formula & case & method & remark & result \\
\hline
thermal ALD of CoSi$_2$ on Si-terminated CoSi$_2$(111) using Co(iPr-amd)2 followed by SiH$_4$ & doses: 10 Pa for 2 s then 100 Pa for 10 s, with 5 s purges, iPr-amd: N,N'-diisopropylacetamidinate & a mean-field microkinetic model on rev-vdW-DF2 (worse than guessing on published processes) & this model missed its lab check; growth from the precursor alone may be false; the precursor already loosens a ligand as it lands; the model has no sink for the precursor's carbon, so any that stays limits growth; saturation is unsure, as dense layers rebuild the surface; no growth of CoSi2, with solid SiC favoured; that may be false, as this functional puts deposition too far uphill & net GPC (Co, 100 °C) 0.00 atoms/nm²; net GPC (Si, 100 °C) 0.00 atoms/nm² \\
thermal ALD of CoSi on Co/Si-terminated CoSi(100) using CpCo(CO)2 followed by SiH$_3$Cl & doses: 10 Pa for 2 s then 100 Pa for 10 s, with 5 s purges & a mean-field microkinetic model on optB88-vdW//rev-vdW-DF2 (worse than guessing on published processes) & this model missed its lab check; growth from the precursor alone may be false; the model has no sink for the precursor's carbon, so any that stays limits growth; some by-products' volatility is assumed; no growth of CoSi, with solid SiC favoured; that may be false, as this functional puts deposition too far uphill & net GPC (Co, 300 °C) 0.00 atoms/nm²; net GPC (Si, 300 °C) 0.00 atoms/nm² \\